First-principles data

hexagonal gadolinium indate, substitutional zirconium impurity at the indium site, substitution level 1/6 by HSE06 (remark: doubtful) -> net spin moment of the cell 42 μB, largest spin moment on one atom 6.844 μB
Bi₂Si₃O₉ [P6₃/m], substitutional cobalt impurity at the bismuth site, substitution level 1/4 by PBEsol -> substitution energy 3.3 eV
Na2SrO2 [P-3m1], Ba substituting for Sr, 1 in 6 by PBEsol -> substitution energy 0.4 eV
Ru₃Ta₂Ca [P4/mmm] by PBEsol -> density of states within about 0.4 eV of the Fermi level 0.547 states/eV per atom, shear modulus (Hill average) 82.35 GPa, Young's modulus (Hill average) 209.4 GPa, elastic constant C11 323.2 GPa, elastic constant C12 100.3 GPa, elastic constant C13 85.27 GPa